rock salt vanadium carbide [Fm3̄m, cubic] was studied in PBEsol, where its mass per unit volume equals 5.99 g cm⁻³, its formation energy ΔEcp relative to the most competing phases equals 68 meV/atom and its density of states at the Fermi energy equals 0.54 per eV per atom. As measured, VC (Fm-3m) has a density of 5.8 g/cm³ (NaCl type, X-ray density). monoclinic Ni₈TaZr₇As₈ [Pm, monoclinic] was studied in r²SCAN, where its mass per unit volume equals 8.64 g cm⁻³, its cohesive energy per atom equals 5.39 eV per atom and its density of states at the Fermi energy equals 0.417 per eV per atom. Within r²SCAN+rVV10, trigonal Al₂Cd₄Nb₄Ti₂C₃ [P3̄m1, trigonal] is found to have a mass per unit volume of 7.12 g cm⁻³, a formation energy ΔEcp relative to the most competing phases of -13 meV/atom, a cohesive energy per atom of 5.39 eV per atom and a density of states at the Fermi energy of 0.31 per eV per atom. Within r²SCAN, monoclinic SnSc₈BaSb₄Te₅ [P2/m, monoclinic] is found to have a mass per unit volume of 5.20 g cm⁻³, a formation energy ΔEcp relative to the most competing phases of 37 meV/atom, a cohesive energy per atom of 4.38 eV per atom and a density of states at the Fermi energy of 0.19 per eV per atom. Within r²SCAN, monoclinic Ag₃CaF₆ [C2/m, monoclinic] is found to have a mass per unit volume of 5.14 g cm⁻³ and a cohesive energy per atom of 3.68 eV per atom. hexagonal beryllium nitride [P6₃/mmc, hexagonal] was studied in r²SCAN+rVV10, where its mass per unit volume equals 2.71 g cm⁻³ and its cohesive energy per atom equals 5.48 eV per atom. When it is measured, the density is 2.71 g/cm³ (β, hexagonal, theoretical density). rock salt indium nitride was studied in r²SCAN, where its mass per unit volume equals 8.48 g cm⁻³ and its cohesive energy per atom equals 3.52 eV per atom. As measured, InN (P63mc) has a cohesive energy of 3.86 eV per atom (heats of formation). As measured, InN (wurtzite, P63mc) has a density of 6810 kg/m³ (300 K). Ti4S9 [R-3m] was studied in r²SCAN+rVV10, where its mass per unit volume equals 3.19 g cm⁻³, its formation energy ΔEcp relative to the most competing phases equals 148 meV/atom, its cohesive energy per atom equals 4.90 eV per atom and its density of states at the Fermi energy equals 0.38 per eV per atom.